{"compound": "Cs2HgS2", "space_group": "C2/m", "method": "the RPA on formation and cohesion (on r²SCAN's orbitals)", "formation energy in the random phase approximation [eV/atom]": -1.02}
{"compound": "Ta3Pt5Sb5", "space_group": "C2", "method": "r²SCAN", "ρ [g/cc]": 11.83, "energy relative to competing phases [meV atom⁻¹]": 57, "cohesive energy per atom [eV/atom]": 5.49}
{"compound": "CaLu2(NO3)8", "space_group": "I-4", "method": "HSE06", "computed smallest direct band-gap energy Eg,dir [eV]": 5.75, "ρ [g/cc]": 2.14, "energy relative to competing phases [meV atom⁻¹]": 6}
{"compound": "MgSb2Te4", "space_group": "P-3m1", "method": "r²SCAN+rVV10", "mean atomic volume [Å^3/atom]": 34}